DFT results

compound & system & theory & mean length of the stretching bonds [Å] \\
\hline
α-cristobalite SiO2(101) with 4.9 single silanols per nm² & band of the symmetric Si-C stretch of CH3 bonded to Si (mixed with the symmetric Si-O stretch of O bonded to two Si; one mode per cell) at the reacting site before the step O-SiMe3* + HfCl4 → O-HfCl3* + SiMe3Cl (earlier: SiMe3(NMe2) binds at O-H and loses NMe2 as HNMe2), 1.6 nm² cell & rev-vdW-DF2 & 1.871 \\